DFT results

ordered Mg0.25Zn0.75Se (I-42m), (1 0 2) surface / r2SCAN / ionisation energy: 6.11 eV
K2NbF7 (potassium heptafluoroniobate) (P21/c), (0 0 1) surface / r2SCAN / ionisation energy: 8.14 eV
ZnTeO4 (P2/c), (010) surface / r2SCAN / ionisation energy: 7.91 eV
TiSi3C4 (R3m), (11-20) surface / r2SCAN / ionisation energy: 5.22 eV
KMgBi (P63/mmc), (10-12) surface / r2SCAN / ionisation energy: 3.10 eV
HfVO3 (R-3), (0001) surface / r2SCAN / ionisation energy: 3.32 eV
alpha-strontium metasilicate (C2/c), (1 0 -1) surface / r2SCAN / ionisation energy: 6.49 eV
GeAs2Se4 (P42/m), (1 0 0) surface / r2SCAN+rVV10 / ionisation energy: 5.05 eV
beta-lithium orthovanadate, (0 1 0) surface / r2SCAN+U+rVV10 / ionisation energy: 6.53 eV
MnMoTeO6 (P21212), (0 0 1) surface / r2SCAN+U+rVV10 / ionisation energy: 7.26 eV
SrCdPF (P4/nmm), (1 0 2) surface / r2SCAN+rVV10 / ionisation energy: 3.71 eV
ordered Ge0.5Si0.5 (R-3m), (10-14) surface / r2SCAN / ionisation energy: 4.97 eV